compound  symmetry  case  method  remark  electron affinity [eV]  measured
BiSc2N3  Immm  (010) surface, 4.8 Å film  DFT-HSE06  -  1.42  -
CdCl2  R-3m  sheet, 4 layers  PBEsol+D3(BJ)  -  4.40  -
KScO2  R-3m, no. 166  (11-20) face, film thickness 9.6 Å  DFT-HSE06  -  1.05  -
stishovite (SiO2)  P42/mnm  (100) surface, 8.4 Å film  HSE06@PBE  -  3.27  SiO2 (amorphous): electron affinity = 0.9 eV (300 K, approximate)
Sr2TiSnO6  I4/m, no. 87  (100) face, film thickness 8.4 Å  DFT-PBEsol  -  3.74  -
SrCdSnH2  P3m1, no. 156  (11-20) face, film thickness 11.9 Å  DFT-HSE06  -  3.77  -
Ge3SSeTe  P3m1  (11-20) surface, 9.9 Å film  DFT-r2SCAN  -  4.14  -
PtSSe  -  freestanding sheet  HSE06@PBE  doubtful  4.55  -
ordered In0.6Ga0.4P0.4As0.6  R3m, no. 160  (11-20) face, film thickness 8.2 Å  DFT-PBEsol  -  3.98  -
rock-salt PbTe  Fm-3m  (001) surface, 12.9 Å film  DFT-PBEsol  -  3.61  PbTe (Fm-3m): electron affinity = 4.7 eV
wurtzite zinc telluride  -  (10-10) face, film thickness 11.3 Å  RPBE+D3  -  3.44  ZnTe (cubic, F-43m): electron affinity = 3.5 eV
double perovskite Cs2AgInF6  -  (110) face, film thickness 6.4 Å  DFT-PBEsol  -  3.78  -
InGaAlP3  P3m1  (11-20) surface, 6.0 Å film  DFT-PBE  -  4.82  -
ordered AlP0.6As0.4  -  (100) surface slab, t_film ≈ 8 Å, surface ∥ parent {110}_cubic  DFT-PBE  -  4.24  -
HInO2  Pmn21, no. 31  (100) face, film thickness 11.7 Å  DFT (LDA)  -  5.32  -
BiCuSeO  P4/nmm, no. 129  (100) face, film thickness 7.9 Å  DFT-PBE  -  3.77  -
ZrSnS4  P2/m, no. 10  freestanding sheet, layer count 2  r2SCAN+D3(BJ)  -  6.33  -
ordered BiSbSe1.5Te1.5  Cm, no. 8  freestanding sheet, thickness 1 layer  HSE06@PBE  doubtful  4.53  -
ordered In0.5Ga0.5S  R3m, no. 160  freestanding sheet, layer count 2  DFT (LDA)  doubtful  5.17  -
aluminum nitride (AlN)  -  (10-10) face, film thickness 10.8 Å  DFT-PBEsol  -  3.04  AlN (P63mc): electron affinity = 1.9 eV
InSbTe3  -  freestanding sheet  DFT-PBE  doubtful  4.88  -
CsKTe3  Cmc21, no. 36  (110) face, film thickness 20.8 Å  DFT-PBE  -  3.71  -
Si2CGe  P3m1  (11-20) surface, 6.9 Å film  DFT-r2SCAN  -  4.46  -
rutile (titanium dioxide)  -  (100) face, film thickness 11.6 Å  DFT-HSE06  -  5.13  TiO2 (rutile, P42/mnm): electron affinity = 3.9 eV (approximate)